Calculated properties

With HSE06 + spin-orbit coupling, we obtain for p-type carriers in Mg2ZnTeO6 (R3, No. 146) a highest power factor normalised by the relaxation time at 300 K of 27 ×10¹⁰ W/(m K² s), a highest power factor normalised by the relaxation time at 600 K of 30 ×10¹⁰ W/(m K² s) and a highest power factor normalised by the relaxation time at 900 K of 28 ×10¹⁰ W/(m K² s).